Formula & Space group & Case & Theory & Remark & Result \\
\hline
wurtzite AlN doped with 16.7% B on the cation sites & - & σ = 0, single SQS configuration, Al₄₀B₈N₄₈ & DFT (LDA) & the same calculation in r2SCAN+rVV10 missed its lab check & kt2 (electromechanical coupling) 5.5 % \\
amorphous SiO2 with 4.1 OH per nm², carrying the product of O-H* + RuCpEt(CO)2 → O-Ru(C5H5)(CO)2* + C2H6 & - & H2 adsorbed, 1.45 nm² supercell, gas pressure 10 Pa & transition-state theory on ωB97M-V//r2SCAN+rVV10 & not checked against measurements; one patch of a glass that a learned potential made; the precursor's own reaction is doubtful; the slab has a lower form & lg θ_eq for molecular adsorption at 250 °C, with no reactions considered -7.9 \\
cubic yttrium(III) oxide & Ia-3 & Ce dopant on an Y site, site 8a, first coordination shell 6 × O, average site–O distance 2.28 Å & r2SCAN with HSE06 band edges & such peaks were too low in GaN; not checked against measurements & peak photon energy emitted if hole capture by the 0 charge state is radiative 2.33 eV \\
a bilayer of MoSSe (Se-Mo-S from the bottom) on MoSe2 in AbA AbA stacking & - & sites lettered from the bottom, anions in capitals, strained to a common lattice & DFT (LDA) & not checked against measurements & energy difference ΔE with respect to the AbA BcB stacking order 68.74 meV per unit cell; interlayer separation measured between the facing planes of atoms 3.814 Å; change in electrostatic potential from the bottom vacuum to the top vacuum -707.0 mV \\
porous low-k organosilicate glass (SiCOH) with two methyl groups per three Si atoms (simulated as Si₂₇C₁₈O₄₅H₅₄) & - & reaction Si-CH3 + HCl → Si-Cl + CH4 of one molecule with one Si-CH3 bond, lowest of all such bonds tested & rev-vdW-DF2 on r2SCAN+rVV10 geometries & the same calculation in r2SCAN+rVV10 missed its lab check on reaction energies; the glass is a bond-switching model & energy change on reaction (starting from the free gas and the empty glass, by-product lost to the gas phase, negative if energetically favoured) -1.03 eV \\
amorphous Si3N4 with 4.3 NH2 and 4.3 NH per nm² & - & band of the wag of NH2 bonded to Si (one mode per cell), 1.2 nm² cell & DFT-PBEsol & not checked against measurements; one small patch, and a learned potential made the glass; less sure, as it couples to atoms that were held & IR intensity per cell from the dynamic dipole normal to the surface 16 km/mol \\
a C dangling bond (backed by three Si) with added F near the interface of Al2O3 on 4H-SiC(0001) & - & 1.0 Å into the 4H-SiC from interface 2, the C face, (000-1), of 4H-SiC against Al2O3 & hybrid DFT (HSE06) & one site in one model; the site was built around H, so may be tight; a lower structure may be missing; not checked against measurements & binding energy with respect to atomic F (positive = exothermic binding), q = 0 → 0 4.05 eV; binding energy relative to an isolated F atom (positive if bound) with the Fermi level at the 4H-SiC valence band maximum 4.05 eV; energy cost of removing the bound F as a free atom with E_F at mid-gap of 4H-SiC 5.05 eV; energy released on binding a free F atom with the Fermi level at the bottom of the 4H-SiC conduction band 6.61 eV \\
reaction Ir(cyclo[CCH2CH2CHCHCH2CH2CH])(Cp)* → Ir(Cp)* + cyclo[CCH2CH2CHCHCH2CH2CH]* on Ir(111) & - & - & harmonic transition-state theory on rev-vdW-DF2 & this method missed its lab check on barriers; no saddle was found on the path & log10 of the forward rate constant in s⁻¹ at 200 °C 0.0; log10 of the forward rate constant in s⁻¹ at 300 °C 2.6; log10 of the forward rate constant in s⁻¹ at 400 °C 4.4; log10 of the backward rate constant in site⁻¹ s⁻¹ at 300 °C and unit coverages 1.9 \\